r2SCAN+rVV10 predicts that the etch step *Ru + *Br → RuBr(g) (the Ru is an adatom, and takes Br from the terrace) on (110) RuAl with 1.0 Br nm⁻² on its terrace (lateral cell area of 1.00 nm²) (remark: not checked against measurements; its electronic state is in doubt; r2SCAN+rVV10's magnetism here may be an artefact) has a reaction energy with the products still adsorbed of -0.04 eV.
r2SCAN with semicore states gives an O atom (bonded to 1 In and 2 Ga at 1.85 to 2.15 Å) in amorphous In-Ga oxide (In:Ga = 1:2) (defect-free, quenched sample 3) (remark: such values missed their lab check; a learned potential made the glass) a ¹⁷O QCC (C_Q) of 6.18 MHz.
ωB97M-V/SMD//B3LYP-D4 predicts that the fourth TS on the aqueous pathway for OH⁻-induced Ge–Si bond cleavage in the GeH2F–SiH3 cluster representing SiGe (3 further explicit waters, etchant at 1 mol/L, associative path; at this point: H transfer) has an IAO charge on the central Ge atom of 1.20 e and an IAO charge on the leaving Si of -0.07 e.
r2SCAN meta-GGA predicts that B in a substitutional position at the Σ5 (310)[001] symmetric tilt grain boundary of diamond-type Si (most stable site, charge -1, one solute atom per 0.94 nm²) (remark: no finite-size charge correction) has a minimum B-Si distance from the solute of 2.04 Å, a Bader charge of the B solute of -1.71 e and a B solute Voronoi volume of 14.3 Å³.
r2SCAN + T-matrix and Boltzmann transport gives a Rh_Zn center in wurtzite zinc oxide (space group P6_3mc) (charge q = 0, 2S = 3, n_def = 1×10²⁰ cm⁻³) (remark: this method missed its lab check; leaves out scattering by the defect's spin or reorientation; the longest shear waves are probably too slow) a mean phonon-defect scattering rate τ⁻¹ at 0.5 THz from the mass perturbation V_M alone of 0.0042 ns⁻¹ and a mean phonon-defect scattering rate τ⁻¹ at 1 THz from the mass perturbation V_M alone of 0.068 ns⁻¹.
r2SCAN meta-GGA gives ZnO (P63mc) with As on 1.39% of the Zn sites (5.9×10²⁰ cm⁻³) (periodic array of neutral dopants, at the undoped r2SCAN lattice, site symmetry m, no spin-orbit coupling) (remark: not checked against measurements; another form is close in energy, and other methods may prefer it) a Fermi energy measured from the bottom of the conduction band in the dopant-free host with as many added electrons and a uniform neutralizing background of 0.872 eV.
transition-state theory on ωB97M-V//r2SCAN+rVV10 predicts that the reaction Ge-H* + AlCl3 → Ge-Cl* + AlHCl2 (ligand's swap with surface hydrogen) on dimerized Ge(100)-(2×1), θ(H) = 1 ML, one H on every dimer atom (1.28 nm² slab cell) (remark: not checked against measurements; the products lie above the transition state) has a log10 k (s⁻¹) for barrier crossing from the adsorbed state, 400 °C of 5.5.
r2SCAN ΔSCF predicts that an O atom (neighbours Zn at 1.96 Å (which has 3 O), Zn at 1.98 Å (4 O), Zn at 2.17 Å (4 O), In at 2.18 Å (6 O); 2.78 Å from the defect) at interstitial H (charge -1; as H on metal; nearest metals Zn at 1.7 Å, In at 1.9 Å, Zn at 2.9 Å, Zn at 3.3 Å and Zn at 3.4 Å) in amorphous indium zinc oxide with an atomic In:Zn ratio of 1:1 (remark: not checked against measurements; a learned potential made the glass; usually not the lowest form at this charge; includes a lasting rearrangement of the glass; without the cell's charged background, about 0.2 eV higher per unit of positive charge) has an E_B(O 1s) − ⟨E_B(O 1s, defect-free film)⟩ of 0.35 eV.